At the HSE06 level, ZnLaCsTe3 (#63) shows a ΔHf of -1.35 eV/atom.
According to HSE06, LaFe3B4O12 (#155) has a ΔHf of -2.40 eV/atom.
At the r²SCAN level, ScCo3Si2 (P6/mmm) shows a ΔHf of -0.57 eV/atom.
At the HSEsol level, In4Zn7MgAg4Te16 (#82) shows a ΔHf of -0.50 eV/atom.
At the r²SCAN level, AlCu5 (#189) shows a ΔHf of -0.14 eV/atom.
According to r2SCAN+rVV10, CuCaSb (#194) has a ΔHf of -0.79 eV/atom.
According to r²SCAN, Ba3LaO4 (C2/m) has a ΔHf of -2.81 eV/atom.
According to r²SCAN, Ga3LaCaOS6 (#35) has a ΔHf of -1.67 eV/atom.
According to r2SCAN+U, VNi24Sr23O72 (#1) has a ΔHf of -1.84 eV/atom.
According to r²SCAN, CuZr4O2 (#63) has a ΔHf of -1.70 eV/atom.
At the r2SCAN+D4 level, SbS (#164) shows a ΔHf of -0.18 eV/atom.
According to r²SCAN, HfAg2F6 (#189) has a ΔHf of -2.80 eV/atom.
According to r²SCAN, Be3Nb (#166) has a ΔHf of -0.26 eV/atom.
At the r²SCAN level, LiMgCuAl (F-43m) shows a ΔHf of -0.10 eV/atom.
According to r²SCAN, InPt5Si (#123) has a ΔHf of -0.60 eV/atom.
Measurements on CaSiO3 (C2/c) find a formation enthalpy of -388.9 kcal/mol (pseudowollastonite, 298 K). According to r²SCAN, two-layer pseudowollastonite (CaSiO3) has a ΔHf of -3.26 eV/atom.